Computed values

r²SCAN run on amorphous In-Ga-Zn-O (In:Ga:Zn = 1:2:1), O atom (bonded to 2 Ga and 1 Zn; 3.28 Å from the defect) at an O vacancy holding one H (charge +1; as H on metal; the missing O was bonded to 2 Ga and 1 Zn; nearest metals Ga at 1.6 Å, Zn at 2.6 Å, Ga at 2.7 Å, Ga at 2.9 Å and Ga at 3.1 Å) (remark: not checked against measurements; a learned potential made the glass; without the cell's charged background, about 0.2 eV higher per unit of positive charge; with the core hole its sign may differ) finished: initial-state O 1s core-level binding energy shift relative to the O average in the defect-free film = 0.40 eV, initial-state O 1s core-level binding energy shift relative to the same atom in the defect-free structure = 0.14 eV
RPBE//rev-vdW-DF2 run on reaction Ir(hfac)(CO)2* + O* → Ir(CF3C(O)CC(CF3)O)(CO)2* + OH* on Ir(111) precovered with 5.0 O per nm², 1.61 nm² cell, hfac: hexafluoroacetylacetonate (remark: the clean surface's cell may differ in width) finished: ΔΔE_TS (covered − clean, each vs. gas phase) = 1.44 eV
HISS run on α-quartz O2Si, zirconium-vacancy pair (Zr(Si)–v(O)), net spin 1 μB at charge +1 and 0 μB at charge 0 (remark: one charge is never the lowest (negative U); such values missed their lab check) finished: PL band width W(0 K) for electron capture by the +1 state = 0.72 eV, spectral width of the emission at T = 0 K (h⁺ capture, initial q = 0) = 0.70 eV
r2SCAN+rVV10 run on non-crystalline SiOₓ of composition x = 1.75 (Si40O70 cell), reaction Si-Si + HCl → Si-Cl + H-Si of one molecule with one Si-Si bond, at one 2.35 Å bond picked for a low transition state, with the attacked Si bonded to 3 O and 1 Si, and the leaving Si to 3 O and 1 Si at angles of 105°, 112° and 116° to the bond (remark: not checked against measurements; the glass is a bond-switching model) finished: energy of the pre-reaction complex relative to the gas-phase molecule and the bare glass = -0.49 eV